[HSE06 on r²SCAN+rVV10 geometries] polar orthorhombic (Pca21) Hf0.5Zr0.5O2 with Tb on 18.8% of the cation sites and compensating vacancies on 4.69% of the O sites, stress-free, one quasi-random Hf13Zr13Tb6O61 cell, uniform polarization reversal with oxygen crossing the cation planes, through Pbcm (remark: the polar phase is strongly distorted; a more distorted form of the stress-free polar phase is lower; 4f levels left out): computed band-gap energy (at the transition state) = 5.0 eV
[PBEsol (partly with r²SCAN force constants) + T-matrix and Boltzmann transport] beta-gallium oxide, interstitial carbon, 1 × 10²⁰ defects per cm³ in the +4 charge state, phonon-carrier scattering not included, axes chosen so that b < c < a (remark: the same calculation in r2SCAN missed its lab check on dopants that give free carriers; the defect's scattering is probably a little low; rough, as a distortion around the defect is nearly unstable): lattice thermal conductivity κ_lat in the [100] direction at room temperature = 7.02 W/(m K), κL along b at room temperature = 10.2 W/(m K), lattice thermal conductivity perpendicular to the ab plane at room temperature = 9.04 W/(m K)
[r²SCAN with HSE06 band edges] normal spinel magnesium aluminate, magnesium-site niobium (remark: a charge may not be stable; the carriers may be the host's own; a further charge may be stable): minimum stable charge q_min = -2 e
[r²SCAN ΔSCF on r²SCAN+rVV10 geometries] pristine (10-10) facet of β-phase Si3N4, Hf atom (in C6H17HfN3; bonded to 3 N, and to 2 N of the surface) of reacted Hf(NMe2)4 (split into C6H17HfN3 (on N and Si), H (on N) and C2H6N (on Si)), surface coverage 0.76 nm⁻² (remark: not checked against measurements; other products may be lower; less sure, as electrons probably drifted into a level that the hole pulls down; less sure for a transition metal in a compound): Hf 4f7/2 CLS (reference: Hf bonded to 4 N in gas-phase TDMAHf) = 1.88 eV, ΔBE_FS of Hf 4f7/2 relative to Hf bonded to 4 N in gaseous Hf(NMe2)4 = -1.09 eV
[LC-ωPBE-D3(BJ)/SMD//B3LYP-D4] aqueous cleavage of the Si-O bond of Si(CH2CH2CF3)(OH)2-OSiH3 (a cluster model of a low-k film or a silane's monolayer) by acid hydrolysis with H3O⁺, associative pathway, 3 additional explicit waters, etchant concentration 1 mol/L (remark: this method missed its lab check; the change with temperature is unreliable; probably too high, as the hydronium must stay beside the bond): common logarithm of the transition-state theory (TST) rate per bond per second in 1 molar etchant at 80 °C = -3.5, common logarithm of the transition-state theory (TST) rate per bond per second in 1 molar etchant at 160 °C = -2.6
[r²SCAN+rVV10] wurtzite-type ZnO with beryllium substituted on 25% of the cation sites, (0001) thin film, in-plane biaxial strain +2%, one Zn36Be12O48 quasirandom supercell, homogeneous ferroelectric switching along the path through the planar h-BN-like configuration (remark: not checked against measurements): energy barrier for polarization reversal = 180.1 meV per formula unit, energy of the switched state relative to the initial state, with the dopant sites unchanged = -2.8 meV per formula unit, switched charge density along c divided by two (Ps) = 84.5 μC/cm2
[r2SCAN] amorphous indium gallium oxide with an atomic In:Ga ratio of 1:2, O atom (bonded to 1 In and 2 Ga; 2.84 Å from the defect) at interstitial H (charge -1; as H on metal; nearest metals In at 1.7 Å, In at 2.3 Å, Ga at 3.0 Å, In at 3.1 Å and Ga at 3.1 Å) (remark: not checked against measurements; a learned potential made the glass; usually not the lowest form at this charge; without the cell's charged background, about 0.2 eV higher per unit of positive charge; with the core hole its sign may differ): initial-state oxygen 1s core-electron binding energy minus its mean value in the film without defects = -0.32 eV, initial-state O 1s core-level binding energy shift relative to the same atom in the defect-free structure = -0.23 eV
[r²SCAN+rVV10] otherwise clean germanium(111)-2×2 with adatoms, reaction H* + H* → H2(g) (recombinative desorption) at an adatom and the nearest rest atom (Ge-H and Sn-H), slab model with a 1.66 nm² lateral cell (remark: this method missed its lab check on barriers): activation energy barrier (Ea) = 1.15 eV, reverse activation energy from the adsorbed products = 1.04 eV
[r²SCAN ΔSCF on HSE06 geometries] amorphous In3GaZn2O8 capped with amorphous Al2O3, Al atom (bonded to 1 H at 1.67 Å and 3 O at 1.73 to 1.77 Å; bonded to the added H; 0.4 Å into the amorphous Al2O3 from the interface) at an O vacancy with added H (charge +1; 0.8 Å into the amorphous In3GaZn2O8 from the interface) in a stack (remark: atoms' shifts narrowly missed their lab check; one small model of the interface; the frozen core made Al's shifts 12% off in test molecules): Al 2p chemical shift relative to the same atom in the absence of the defect = 0.49 eV
[RPBE ΔSCF on r²SCAN+rVV10 geometries] bare, unpassivated (100) TiN, N atom (in C9H24N3Zr; bonded to 2 C and Zr, and to Ti of the surface; one of 2 alike) of the adsorbed product of the step Zr(NEtMe)4 → Zr(NEtMe)3* + NEtMe*, surface coverage 0.86 nm⁻² (remark: its lab check passed, but had no case like this; the product may have lower forms; the hole is probably overscreened in this small cell): binding energy of the N 1s photoemission line (zero at the Fermi level, calibrated using one measured line) = 399.01 eV, ΔBE(N 1s) vs. the substrate peak = 1.80 eV
[HSE06 on r²SCAN geometries] amorphous In-Ga-Zn oxide (In:Ga:Zn = 2:1:2), O atom (bonded to 2 In and 1 Zn; 3.13 Å from the defect) at an O vacancy (charge 0; the missing O was bonded to 1 In, 1 Ga and 1 Zn; nearest metals Ga at 1.7 Å, Zn at 1.8 Å, Zn at 2.6 Å, In at 2.9 Å and Ga at 3.7 Å) (remark: such values missed their lab check; a learned potential made the glass): nuclear quadrupole coupling constant C_Q of ¹⁷O = 5.56 MHz
[ωB97X-D3(BJ)] pre-reaction complex of the gas-phase ligand exchange GaF3 + SiCl4 → GaClF2 + SiCl3F, S = 0: distance between the Si and F atoms that become bonded in the reaction = 3.30 Å, Si-F MBO (bond formed on reaction) = 0.02